First-principles data

| Formula | Space group | System | Theory | Remark | ²⁹Si Fermi contact term [MHz] | ²⁹Si anisotropic hyperfine parameter b (with A∥ = a + 2b) [MHz] |
|---|---|---|---|---|---|---|
| 4H-SiC | P63mc | P on Si's site next to Sc on Si's site, 4H polytype, charge +1, spin 1/2, on the quasi-cubic site of Si and the quasi-cubic site of Si, about C1 symmetry, nucleus: Si with 4 C at 1.86 to 1.90 Å, 1.88 Å from the atom with the most spin | PBEsol on HSE06 geometries | the isotropic part lacks core polarization | 14.5 | -0.41 |
| diamond cubic Si | Fd-3m | Au on Si's site next to interstitial Cr, charge -1, spin 2, about Cs symmetry, nucleus: Si with 4 Si at 2.36 Å, 6.08 Å from the atom with the most spin, mean of 2 alike | PBEsol on HSE06 geometries | not a gapped ground state in this method; sensitive to the k-mesh; the isotropic part lacks core polarization | 0.94 | 0.47 |